DFT results

formula; symmetry; case; method; ionization energy [eV]
tetragonal Sn2InAgAs4(1 0 0) surface; I-4, tetragonal; -; r²SCAN+rVV10; 5.00
Ba4Mn2TaSbO11F; Cmc21; (010) surface; r2SCAN; 2.78
BaSrVWO6; R-3; (01-12) surface; r2SCAN; 1.98
ramsdellite MnO2; Pnma; (100) surface; r²SCAN+U; 7.45